Calculated properties

Compound & Symmetry & System & Method & Surface energy per unit area [J/m²] \\
\hline
triclinic Ba1 S1 Se1 & P-1 & (11-2)-oriented surface & r²SCAN+rVV10 & 0.34 \\
LaAu2 & Imma & (010) surface & r²SCAN+rVV10 & 1.22 \\
Ta5As4 & I4/m & (110) surface & r²SCAN & 1.04 \\
cubic CsPbF$_{3}$ & - & (310)-oriented surface & r²SCAN & 0.18 \\